Simulation summary

the BaIn₄Sb₂(010) surface (C2/m) (5.1 Å film) was studied in PBEsol, where its surface energy per unit area equals 0.46 J m⁻².
Within PBEsol, TiMn₂O₆ (P3̄1m) (remark: not the ground state) is found to have a θD from the mean sound velocity of 808.1 K.
Within PBEsol+D3, the Cs₂PbSn₂Te₄(010) surface (C2/m) (8.8 Å film) is found to have an E_vac − E_VBM of 4.45 eV.
Within SCAN0, BaSrZrS₂Te₂ (Cmcm) is found to have a theoretical Eg of 1.46 eV.
Within PBEsol, the Ir₂Sn₃(010) surface (C2/c) (9.0 Å film) is found to have a density of electronic states g(E) within roughly 0.2 eV on either side of the Fermi level of 0.408 states/eV per atom.
The (100) surface of CaRhBi (Pnma) (3.6 Å film) was studied in PBEsol, where its surface energy per unit area equals 0.78 J m⁻².
ZrSnSe4 (C2/m) was studied in MACE-MPA-0 (machine-learned potential) (remark: doubtful: it includes the strain energy of another functional's geometry), where its formation energy from the elements equals -0.79 eV per atom.
Within PBEsol, a neutral N vacancy (site 6 of 6) in GaAl5N6 (P3m1) (48-atom cell, from the pure elements) is found to have a formation enthalpy of 5.80 eV.